{"compound": "defect chalcopyrite zinc thiogallate", "method": "an optimally tuned hybrid with spin-orbit coupling", "calculated band gap [eV]": 4.00}
{"compound": "wurtz-stannite CdCu2Se4Si", "method": "hybrid DFT (HSE06)", "calculated band gap [eV]": 1.57}